First-principles data

We ran vdW-DF-cx on Ga$_{2}$GeSr$_{2}$(0 1 0) surface (C2/m) (film thickness 8.4 Å) (remark: doubtful: it includes the strain energy of another functional's geometry) and found that its γ$_{surf}$ is 0.91 J m-2. When a Zn atom occupying a Cu lattice site (Zn$_{Cu}$) in CuLaN$_{4}$Zr$_{2}$ (P2$_{1}$/m) (site fraction 1/4) is calculated with vdW-DF2 (remark: doubtful: it includes the strain energy of another functional's geometry), the energy of substitution is -0.21 eV. When the (11-20) surface of BaFeTeO6 (P312) (5.1 Å film) is calculated with DFT-r2SCAN (remark: doubtful), the maximum local spin moment is 2.873 Bohr magnetons. When HfN$_{4}$Nb$_{2}$V(11-20) surface (P3m1) (film thickness 4.4 Å) is calculated with DFT-HSE06, the calculated energy band gap is 0.00 eV. When Cd$_{3}$STe$_{3}$Zn (R3m) is calculated with DFT-HSE06, the mean atomic volume is 31.1 A^3/atom. When a neutral Se antisite on the Al site (Se$_{Al}$) in AlCrSe$_{3}$ (Cmc2$_{1}$) (30-atom supercell) is calculated with PBEsol+DMFT, the largest local d moment surviving at long times in the paramagnet is 3.272 Bohr magnetons and the maximum instantaneous local moment of a d shell is 3.467 Bohr magnetons. When MgPbSe$_{3}$Sn(11-20) surface (P3m1) (film thickness 8.3 Å) is calculated with WC, the ionization potential is 4.82 eV. We ran DFT-r2SCAN on the (100) surface of SrS3 (Aea2) (13.5 Å film) and found that its ionization potential is 4.64 eV.